Computed values

DFT (r2SCAN) gives an O atom (bonded to 3 In and 1 Zn; 3.91 Å from the defect) at an O vacancy holding one H (charge +1; as H on metal; the missing O was bonded to 1 In, 1 Ga and 2 Zn; nearest metals Ga at 1.9 Å, Zn at 2.3 Å, In at 2.5 Å, Zn at 2.6 Å and Ga at 3.2 Å) in amorphous In-Ga-Zn oxide (In:Ga:Zn = 3:2:1) (remark: not checked against measurements; a learned potential made the glass; includes a lasting rearrangement of the glass; without the cell's charged background, about 0.2 eV higher per unit of positive charge; with the core hole its sign may differ) an initial-state oxygen 1s core-electron binding energy minus its mean value in the film without defects of -0.07 eV and an O 1s binding energy shift without final-state effects, relative to the same atom in the absence of the defect of 0.06 eV.

DFT (r2SCAN) gives an O atom (neighbours Zn at 1.90 Å (which has 4 O), Zn at 1.95 Å (4 O), In at 2.08 Å (5 O), Zn at 2.15 Å (3 O); 3.63 Å from the defect) at an O vacancy with one H 4.3 Å away (charge +1; as H on metal; the missing O was bonded to 2 In and 1 Ga; the metals nearest to the vacant site are Ga at 1.9 Å, In at 2.4 Å, In at 2.9 Å, Zn at 3.3 Å and Zn at 4.0 Å) in low-density a-InGaZnO4 model with ρ = 4.75 g·cm⁻³ (remark: not checked against measurements; a learned potential made the glass; without the cell's charged background, about 0.2 eV higher per unit of positive charge; with the core hole its sign may differ) an initial-state oxygen 1s core-electron binding energy minus its mean value in the film without defects of -0.17 eV and an O 1s binding energy shift without final-state effects, relative to the same atom in the absence of the defect of 0.76 eV.

DFT (r2SCAN) gives an O atom (bonded to 2 In and 2 Zn; 3.95 Å from the defect) at interstitial H (charge -1; as H on metal; nearest metals Zn at 1.6 Å, In at 2.0 Å, In at 2.7 Å, Zn at 2.7 Å and Zn at 2.8 Å) in amorphous In-Zn oxide (In:Zn = 1:1) (remark: not checked against measurements; a learned potential made the glass; usually not the lowest form at this charge; includes a lasting rearrangement of the glass; without the cell's charged background, about 0.2 eV higher per unit of positive charge; with the core hole its sign may differ) an initial-state oxygen 1s core-electron binding energy minus its mean value in the film without defects of 0.05 eV and an O 1s binding energy shift without final-state effects, relative to the same atom in the absence of the defect of 0.00 eV.

DFT (r2SCAN) predicts that an O atom (bonded to 1 In and 2 Ga; 2.61 Å from the defect) at interstitial H (charge -1; as H on metal; nearest metals Ga at 1.7 Å, In at 2.1 Å, Ga at 2.5 Å, Ga at 3.1 Å and Ga at 3.4 Å) in amorphous In-Ga-O with In:Ga = 1:2 (remark: not checked against measurements; a learned potential made the glass; usually not the lowest form at this charge; without the cell's charged background, about 0.2 eV higher per unit of positive charge; with the core hole its sign may differ) has an initial-state oxygen 1s core-electron binding energy minus its mean value in the film without defects of 0.05 eV and an O 1s binding energy shift without final-state effects, relative to the same atom in the absence of the defect of -0.17 eV.

DFT (r2SCAN) gives an O atom (bonded to 3 In and 1 Ga; to 2 In and 1 Ga without the defect; 1.52 Å from the defect) at an O vacancy (charge +2; the missing O was bonded to 3 In and 1 Ga; nearest metals Ga at 1.8 Å, In at 2.1 Å, In at 2.1 Å, In at 2.6 Å and Ga at 3.8 Å) in amorphous In-Ga-O with In:Ga = 2:1 (remark: not checked against measurements; a learned potential made the glass; includes a lasting rearrangement of the glass; without the cell's charged background, about 0.2 eV higher per unit of positive charge; with the core hole its sign may differ) an initial-state oxygen 1s core-electron binding energy minus its mean value in the film without defects of 0.03 eV and an O 1s binding energy shift without final-state effects, relative to the same atom in the absence of the defect of 0.24 eV.

DFT (r2SCAN) gives an O atom (bonded to 1 In and 2 Ga; to 2 In and 2 Ga without the defect; 2.46 Å from the defect) at an O vacancy holding one H (charge +1; as H on metal; the missing O was bonded to 1 In and 2 Ga; nearest metals Ga at 1.9 Å, In at 2.3 Å, Ga at 2.8 Å, In at 3.5 Å and In at 3.6 Å) in amorphous In-Ga-O with In:Ga = 1:1 (remark: not checked against measurements; a learned potential made the glass; without the cell's charged background, about 0.2 eV higher per unit of positive charge; with the core hole its sign may differ) an initial-state oxygen 1s core-electron binding energy minus its mean value in the film without defects of -0.06 eV and an O 1s binding energy shift without final-state effects, relative to the same atom in the absence of the defect of 0.05 eV.